We ran RPBE ΔSCF on r2SCAN+rVV10 geometries on a surface Ti atom (bonded to 5 N; 0.2 Å below the surface's top heavy atom; one of 13 alike) of bare TiN(100) (remark: its lab check passed, but had no case like this; its calibration, in a metal, may not carry over) and found that its titanium 2p3/2 electron binding energy below the Fermi level after calibration against a single experimental peak is 454.79 eV.